PET-MAD-S 1.6 (machine-learned potential) predicts that Cd2MgAsClI2 (Pm, monoclinic) has a compression modulus of 21 GPa.

DFT-PBEsol gives ordered Mg0.5Hg0.5S (R3m, rhombohedral) a compression modulus of 59 GPa.

DFT-PBEsol gives MgSc3Pt2 (P4/mmm) a compression modulus of 91 GPa.

rVV10 predicts that PtBr3I (C2/m, monoclinic) has a compression modulus of 29 GPa.